DFT results

DFT (PBEsol) predicts that tetragonal As2Ga3N [I-4m2] has a min. optical phonon freq. at Γ (imag. as negative) of 63.95 1/cm. PET-OMat-S+D3(BJ) (machine-learned potential) gives rhombohedral C7Si5Ti2 [R3m] a heat of formation of -0.17 eV/atom. PET-OMat-S (machine-learned potential) predicts that tetragonal Al3Rh [P4/nmm] has an isotropic shear modulus μ (Hill approximation) of 27.25 GPa, an E_VRH of 75.48 GPa, an elastic stiffness c11 of 177.7 GPa, an elastic stiffness c12 of 57.80 GPa, an elastic stiffness c13 of 92.92 GPa and an elastic stiffness c33 of 143.6 GPa. r2SCAN meta-GGA gives V5Mo [P-3m1] (+2.4% biaxial strain in the (0001) plane) an out-of-plane strain normal to (0001) of -3.827 %. r2SCAN meta-GGA gives tetragonal Ag4AuNi [P4/mmm] a min. optical phonon freq. at Γ (imag. as negative) of 50.19 1/cm. BEEF-vdW predicts that rhombohedral As4GaPSb4 [R3m] (with the lattice vectors of In4GaPAs4) has a density of states within about 0.2 eV of the Fermi energy of 0.465 states/eV per atom. DFT (PBEsol) predicts that hexagonal BaSb [P-6m2] has a volume of 41.5 Å3/atom. r2SCAN meta-GGA gives Sc5SbBi4 [Immm] a volume of 26.8 Å3/atom. DFT (PBEsol) predicts that tetragonal ordered Si0.75Sn0.25 [I4/mmm] has a volume of 17.6 Å3/atom. HSE06 hybrid DFT predicts that CuGaI4 [I-4] (at 1 GPa) has a calculated direct band gap of 3.061 eV. r2SCAN meta-GGA predicts that wurtzite BeTe [P63mc] (-1.2% biaxial strain in the (0001) plane) has an out-of-plane strain normal to (0001) of 0.371 %. SG4 predicts that L1₂-ordered AgPt3 has a min. optical phonon freq. at Γ (imag. as negative) of 127.4 1/cm. HSE06 hybrid DFT gives La2PtAl3 [R-3m] a min. optical phonon freq. at Γ (imag. as negative) of 80.57 1/cm. DD-RSH-CAM+SOC gives monoclinic Ag2Mo3O16Te3 [C2] a calculated Eg of 4.34 eV. Experimentally, it has a band gap of 2.85 eV. DFT (PBEsol) predicts that tetragonal HfO10Ta2W [P4mm] (+5.4% shear deformation between [110] and [001]) has a min. optical phonon freq. at Γ (imag. as negative) of 26.54 1/cm. HSE06 hybrid DFT gives monoclinic BeCdSe2 [Cm] (at p = 1.5 GPa) a calculated Eg of 2.53 eV.